Calculated properties

Task: estimate the r2SCAN meta-GGA result for the (103) surface of YFe2B2 (I4/mmm) (ending in Fe over B).
Answer: surface energy per unit area 2.00 J/m²

Q: What does r2SCAN meta-GGA give for the (10-10) surface of hexagonal PrPdSn (P-62m) (top layer a half-occupied layer of PrPdSn, then Sn)?
A: The surface energy per unit area is 1.17 J/m².

Task: estimate the r2SCAN meta-GGA result for the (1 1 0) surface of orthorhombic Gd₃GaO₆ (Cmc2₁) (top layer O, then Gd, O and Ga).
Answer: surface energy per unit area 1.06 J/m²

Q: What does r2SCAN meta-GGA give for the (01-12) surface of dolomite calcium magnesium carbonate (R-3) (top layer C, then O)?
A: The surface energy per unit area is 0.75 J/m².

Task: estimate the r2SCAN meta-GGA result for the (10-14) surface of rhombohedral Hf₂GaC (R-3m) (top layer Hf, then GaC).
Answer: surface energy per unit area 1.74 J/m²

Task: estimate the r2SCAN meta-GGA result for the (1 0 0) surface of tetragonal PrCoSb₂ (P4/nmm) (top layer PrCoSb₂, then PrCoSb₂).
Answer: surface energy per unit area 0.96 J/m²

Q: What does r2SCAN meta-GGA give for the (10-11) surface of rhombohedral Fe₃Ga₂ (R-3m) (top layer Ga, then Fe)?
A: The surface energy per unit area is 1.60 J/m².

Q: What does r2SCAN meta-GGA give for the (1 1 1) surface of cubic zirconium dioxide (top layer O, then Zr)?
A: The surface energy per unit area is 1.06 J/m².
In the lab, ZrO2 (monoclinic, P21/c) shows a mean surface energy of 1.9 J/m² (surface enthalpy, derived from experimental data).

Q: What does r2SCAN meta-GGA give for the (0 0 1) surface of orthorhombic PuPd (Pnma) (top layer PuPd, then PuPd)?
A: The surface energy per unit area is 1.04 J/m².

Q: What does r2SCAN meta-GGA give for the (0 1 1) surface of triclinic Gd₂Cu(SO₄)₂(TeO₃)₂ (P-1) (top layer a half-occupied layer of O, then O, a half-occupied layer of S, O, a half-occupied layer of O and Gd)?
A: The surface energy per unit area is 0.49 J/m².

Q: What does r2SCAN meta-GGA give for the (10-10) surface of hexagonal GdZnGa (P6₃/mmc) (top layer ZnGa, then 2 Gd)?
A: The surface energy per unit area is 1.60 J/m².

Q: What does r2SCAN meta-GGA give for the (1 0 0) surface of tetragonal CuAgGa₄ (P4/mmm) (top layer a half-occupied layer of CuGa₂, then AgGa₂)?
A: The surface energy per unit area is 0.93 J/m².

Task: estimate the r2SCAN meta-GGA result for the (0 0 1) surface of tetragonal Sr₂Cu₂CoO₂S₂ (I4/mmm) (top layer a half-occupied layer of Cu, then S).
Answer: surface energy per unit area 0.85 J/m²

Q: What does r2SCAN+rVV10 give for the (010) surface of Cd(H2PO3)2·H2O (P-1) (ending in H over O)?
A: The surface energy per unit area is 0.27 J/m².

Task: estimate the r2SCAN+rVV10 result for the (0 0 1) surface of monoclinic TeSe₂ (C2/m) (top layer a half-occupied layer of Te, then Se).
Answer: surface energy per unit area 0.22 J/m²

Q: What does r2SCAN+U give for the (0 1 0) surface of columbite-type nickel metavanadate (top layer 2 O, then 4 O)?
A: The surface energy per unit area is 0.72 J/m².

Task: estimate the r2SCAN meta-GGA result for the (0 0 1) surface of orthorhombic KNOF₂ (Pnma) (top layer O, then K).
Answer: surface energy per unit area 0.20 J/m²

Q: What does r2SCAN+rVV10 give for the (0 0 1) surface of tetragonal Cs₂HgO₂ (I4/mmm) (top layer Cs, then O)?
A: The surface energy per unit area is 0.30 J/m².

Q: What does r2SCAN meta-GGA give for the (1 1 0) surface of cubic Co₅PtS₈ (F-43m) (top layer a half-occupied layer of S, then a half-occupied layer of Co, a half-occupied layer of S and Co₃PtS₄)?
A: The surface energy per unit area is 1.10 J/m².

Q: What does r2SCAN meta-GGA give for the (0 0 1) surface of orthorhombic ScPt₂Si (Cmcm) (top layer a half-occupied layer of ScSi, then Pt)?
A: The surface energy per unit area is 2.18 J/m².

Q: What does r2SCAN meta-GGA give for the (010) surface of CaPdAl (Pbcm) (ending in half a plane of Al over Ca)?
A: The surface energy per unit area is 1.24 J/m².

Q: What does r2SCAN+rVV10 give for the (010) surface of Sc5Sb4Te (Immm) (ending in Sc5Sb4Te over Sc5Sb4Te)?
A: The surface energy per unit area is 0.69 J/m².

Q: What does r2SCAN meta-GGA give for the (0 0 1) surface of monoclinic La₆Ir₃Au₂ (C2/m) (top layer a half-occupied layer of Au, then 3 La)?
A: The surface energy per unit area is 0.60 J/m².

Task: estimate the r2SCAN+U result for the (1 0 0) surface of tetragonal Cs₃NiF₇ (P4/mbm) (top layer Cs, then F).
Answer: surface energy per unit area 0.18 J/m²

Q: What does r2SCAN meta-GGA give for the (001) surface of CeZn3 (Pnma) (ending in Ce over Zn)?
A: The surface energy per unit area is 1.06 J/m².

Task: estimate the r2SCAN meta-GGA result for the (001) surface of SrV4O8 (C2/m) (ending in half a plane of Sr over 4 O).
Answer: surface energy per unit area 0.74 J/m²

Task: estimate the r2SCAN+rVV10 result for the (0 0 1) surface of monoclinic LaBiIn₂Se₄ (P2/m) (top layer a half-occupied layer of In, then 2 Se).
Answer: surface energy per unit area 0.23 J/m²

Q: What does r2SCAN meta-GGA give for the (011) surface of Re3S4Br (P21/c) (ending in Br over S)?
A: The surface energy per unit area is 0.22 J/m².

Q: What does r2SCAN+rVV10 give for the (210) surface of MgCd4S5 (I-4) (ending in MgCd4S5 over MgCd4S5)?
A: The surface energy per unit area is 0.63 J/m².

Task: estimate the r2SCAN meta-GGA result for the (20-1) surface of CeCoGa (C2/m) (ending in Ce over Ga).
Answer: surface energy per unit area 1.26 J/m²

Task: estimate the r2SCAN+U result for the (100) surface of Zn2MnTa2O8 (C2/c) (ending in Zn over O).
Answer: surface energy per unit area 0.74 J/m²

Q: What does r2SCAN meta-GGA give for the (1 2 1) surface of tetragonal Co₄Si (I4/m) (top layer Co₄Si, then Co₄Si)?
A: The surface energy per unit area is 1.93 J/m².